Within r²SCAN, orthorhombic VTiO<sub>4</sub> [No. 30] is found to have a density of 4.525 g/cm³, a mean distance to the nearest neighbour of 1.876 Å, a lattice constant a of 4.845 Å, a lattice constant b of 4.501 Å, a lattice constant c of 5.479 Å and a mean distance from Ti to its 7 nearest neighbours of 2.123 Å. Within PBE, trigonal Be<sub>2</sub>Cd<sub>2</sub>S<sub>3</sub>Te(11-20) surface [No. 156] (3.9 Å thick film) is found to have an electron affinity of 3.29 eV. Within revPBE, the (100) surface of Pd2GaSb [Pmn21] (3.7 Å film) is found to have a density of states within about 0.2 eV of the Fermi level of 0.476 states/eV per atom. trigonal GaAgO<sub>2</sub>(11-20) surface [No. 156] (9.4 Å thick film) was studied in PBEsol, where its mean distance to the nearest neighbour equals 1.937 Å, its distance between the film's outermost nuclei equals 8.829 Å and its shortest distance between two atoms equals 1.775 Å. The neutral point defect P<sub>Tl</sub> in rhombohedral AuTlP<sub>2</sub> [No. 160] (28 atoms/cell) was studied in PBEsol, where its density of states within about 0.4 eV of the Fermi level equals 0.500 states/eV per atom. trigonal Cd<sub>3</sub>Mg<sub>3</sub>SeTe<sub>5</sub> [No. 156] was studied in PBE, where its shear modulus (Hill average) equals 12.84 GPa, its Young's modulus (Hill average) equals 34.42 GPa, its elastic constant C11 equals 54.23 GPa and its elastic constant C12 equals 29.33 GPa. Within AM05, the point defect In<sub>Sn</sub> in hexagonal BiSnCu<sub>2</sub> [No. 187] (substitution level 1/8) (remark: doubtful) is found to have a density of states within about 0.4 eV of the Fermi level of 0.399 states/eV per atom. monoclinic CoReSi<sub>2</sub>(001) surface [No. 4] (14.0 Å thick film) was studied in MACE-MPA-0 (machine-learned potential), where its surface energy equals 2.50 J/m².